Computed values

amorphous InGaZnO4, O atom (neighbours Zn at 2.09 Å (which has 5 O), In at 2.14 Å (5 O), In at 2.15 Å (4 O), In at 2.15 Å (5 O); 2.48 Å from the defect) at an O vacancy holding two H (charge 0; as two H on metals; the missing O was bonded to 3 In and 1 Zn; nearest metals Zn at 1.9 Å, In at 2.2 Å, In at 2.2 Å, In at 2.3 Å and Zn at 3.0 Å) by LAK ΔSCF on r2SCAN geometries (remark: not checked against measurements; a learned potential made the glass) → core-level O 1s binding-energy shift (relative to its element's mean in the defect-free film) 0.20 eV